tetragonal sodium lead cobalt oxide Na₂PbCoO₄ (I4̄, #82) | r2SCAN+U | basal-plane hole effective mass 2.2 m0 | hole eff. mass (c direction) 27 m0
HgAl2Te4 (I-4) | r2SCAN+rVV10 | mean Bader effective charge Q_B of Hg 0.16 e | mean Bader effective charge Q_B of Al 1.98 e | mean Bader effective charge Q_B of Te -1.03 e
triclinic C₉H₁₄N₃O₁₀S₃Sm (P1̄, #2) | DFT-HSE06 (remark: 4f levels left out) | computed E_g (direct) 4.50 eV
tetragonal CuAu₄Al₃ intermetallic (I4/mmm, #139) | DFT-r2SCAN (remark: metallic, and in good metals electrons carry most of the heat) | ratio of bulk to shear moduli (K/G) 5.92 | longitudinal wave speed c_L 3.79 km s⁻¹ | shear wave velocity 1.41 km s⁻¹ | average sound speed v_avg 1.60 km s⁻¹ | Debye temperature θ_D 190 K | minimum lattice thermal conductivity 0.59 W/m-K